Simulation summary

When the gas-phase reaction Al(CH3)3 + Si(OCH3)(OSiH3)3 → Al(CH3O)(CH3)2 + Si(CH3)(OSiH3)3 (second reactant: a molecular model of a methoxy group; surface modeled: silica) is calculated with CCSD(T)//ωB97X-D3(BJ) (remark: not checked against measurements), the reaction enthalpy ΔH_r (298 K) is -32.8 kJ/mol.

When the gas-phase reaction N2H4 → NH2NH + H is calculated with r2SCAN-D4//PBE0-D3(BJ) (remark: not checked against measurements), the heat of reaction, ΔH, at 298 K is 318.8 kJ/mol.

We ran r2SCAN-D4//PBE0-D3(BJ) on the gas-phase reaction WOF4 + NH3 → WOF3(NH2) + HF (remark: not checked against measurements) and found that its ΔrH(298 K) is 63.3 kJ/mol.

We ran r2SCAN+rVV10//PBE0-D3(BJ) on the gas-phase reaction CH3C(CH3)C(CH3)CH3 → dmbd + H2 (dmbd: 2,3-dimethylbutadiene) (remark: not checked against measurements) and found that its heat of reaction, ΔH, at 298 K is 115.3 kJ/mol.

When the gas-phase reaction ZrMe4 + H2O → ZrMe3(OH) + CH4 is calculated with r2SCAN-D4//PBE0-D3(BJ) (remark: not checked against measurements), the ΔrH(298 K) is -186.0 kJ/mol.

When the gas-phase protolysis TaBr5 + CH3OH → Ta(CH3O)Br4 + HBr is calculated with PW6B95-D3(BJ)//ωB97X-D3(BJ) (remark: the same calculation in ωB97M-V missed its lab check on transition metals' reaction enthalpies), the reaction enthalpy ΔH_r (298 K) is -36.3 kJ/mol.

We ran r2SCAN-D4//PBE0-D3(BJ) on the gas-phase reaction InH2(NiPr2) → InH3 + iPrN=CMe2 (remark: not checked against measurements) and found that its ΔrH(298 K) is 84.6 kJ/mol.

When the gas-phase ligand-exchange reaction SiH(CH3)3 + Si2H6 → SiH2(CH3)2 + CH3SiH2SiH3 is calculated with ωB97M-V//ωB97X-D3(BJ) (remark: not checked against measurements), the reaction enthalpy ΔH_r (298 K) is 6.2 kJ/mol, the Gibbs free energy change for the reaction at 100 °C and 1 bar is -0.6 kJ/mol, the Gibbs free energy change for the reaction at 200 °C and 1 bar is -2.1 kJ/mol, the Gibbs free energy change for the reaction at 300 °C and 1 bar is -3.7 kJ/mol and the Gibbs free energy change for the reaction at 400 °C and 1 bar is -5.1 kJ/mol.

We ran CCSD(T)//PBE0-D3(BJ) on the gas-phase reaction Sn(NEtMe)2 → Sn(NHMe)(NEtMe) + C2H4 (remark: not checked against measurements) and found that its ΔrH(298 K) is 69.8 kJ/mol.

We ran optB88-vdW//PBE0-D3(BJ) on the gas-phase reaction cyclo[C(CH2CH3)(SiI3)CHCHCHCH] → cyclo[C(CH2CH3)(SiI2)CHCHCHCH] + I (remark: not checked against measurements) and found that its heat of reaction, ΔH, at 298 K is 266.8 kJ/mol.

We ran RPBE//PBE0-D3(BJ) on the gas-phase reaction CH3NC(CH3)NCH2 → CH3NCCH2 + CH2NH (remark: not checked against measurements) and found that its heat of reaction, ΔH, at 298 K is 90.2 kJ/mol.

When the gas-phase oxidative addition IrCl(CO)2 + H2 → IrH2Cl(CO)2 is calculated with PW6B95-D3(BJ)//ωB97X-D3(BJ) (remark: the same calculation in ωB97M-V missed its lab check on transition metals' reaction enthalpies), the reaction enthalpy ΔH_r (298 K) is -59.4 kJ/mol.

When the gas-phase reaction Mo(C6H6)(CO)3 → Mo(C6H6)(CO)2 + CO is calculated with r2SCAN+rVV10//PBE0-D3(BJ) (remark: the same calculation in ωB97M-V missed its lab check), the heat of reaction, ΔH, at 298 K is 243.3 kJ/mol.

When the gas-phase protolysis Mo(CH2CHCH2)Cp(CO)2 + HCOOH → Mo(HCOO)Cp(CO)2 + CH3CHCH2 is calculated with PW6B95-D3(BJ)//ωB97X-D3(BJ) (remark: the same calculation in ωB97M-V missed its lab check on transition metals' reaction enthalpies), the reaction enthalpy ΔH_r (298 K) is -8.0 kJ/mol.

When the gas-phase abstraction Ir(MeCp)(chd) + H → Ir(cyclo[CH2CHCHCHCHCH])(MeCp) + H2 (chd: 1,3-cyclohexadiene) is calculated with PBE0-D3(BJ)//ωB97X-D3(BJ) (remark: the same calculation in ωB97M-V missed its lab check on transition metals' reaction enthalpies), the reaction enthalpy ΔH_r (298 K) is -54.3 kJ/mol.

When the gas-phase reaction Cu(acac)2 → Cu(CH3C(O)CHCO)(acac) + CH3 (acac: acetylacetonate) is calculated with optB88-vdW//PBE0-D3(BJ) (remark: not checked against measurements), the heat of reaction, ΔH, at 298 K is 272.9 kJ/mol.

When the gas-phase reaction Al(N(CH3)2)2(hfac) → Al(N(CH3)2)2 + hfac (hfac: hexafluoroacetylacetonate) is calculated with r2SCAN+rVV10//PBE0-D3(BJ) (remark: not checked against measurements), the heat of reaction, ΔH, at 298 K is 563.0 kJ/mol.

When the gas-phase reaction In(NMe2)3 + NH3 → In(NH2)(NMe2)2 + HNMe2 is calculated with ωB97M(2)//PBE0-D3(BJ) (remark: not checked against measurements), the ΔrH(298 K) is -5.0 kJ/mol.

When the gas-phase reaction PhMe → cyclo[CCHCHCHCHCH] + CH3 is calculated with r2SCAN+rVV10//PBE0-D3(BJ) (remark: not checked against measurements), the heat of reaction, ΔH, at 298 K is 397.6 kJ/mol.

We ran r2SCAN-D4//ωB97X-D3(BJ) on the homogeneous gas-phase silylation step SiBr4 + Si2H6 → SiH3SiBr3 + SiH3Br (remark: not checked against measurements) and found that its reaction enthalpy ΔH_r (298 K) is -11.4 kJ/mol.

When the gas-phase reaction AlCp → Al + Cp is calculated with r2SCAN+rVV10//PBE0-D3(BJ) (remark: not checked against measurements), the heat of reaction, ΔH, at 298 K is 386.3 kJ/mol.

When the gas-phase reaction Al(CH3CH(CH2)CH3)2Cp → Al(CH3CH(CH2)CH3)(CH3)Cp + CH3CHCH2 is calculated with r2SCAN+rVV10//PBE0-D3(BJ) (remark: not checked against measurements), the heat of reaction, ΔH, at 298 K is 83.1 kJ/mol.

When the gas-phase reaction Zr(tBu)Cl3 → ZrHCl3 + Me2C=CH2 is calculated with ωB97M-V//PBE0-D3(BJ) (remark: not checked against measurements), the ΔrH(298 K) is 116.5 kJ/mol, the ΔG_r at 298 K and 1 bar is 67 kJ/mol, the ΔG_r at 500 K and 1 bar is 31 kJ/mol and the ΔG_r at 700 K and 1 bar is -5 kJ/mol.

When the gas-phase ligand-exchange reaction NiCl2 + Al(CH3)3 → Ni(CH3)Cl + Al(CH3)2Cl is calculated with CCSD(T)//ωB97X-D3(BJ) (remark: not checked against measurements), the reaction enthalpy ΔH_r (298 K) is -15.8 kJ/mol.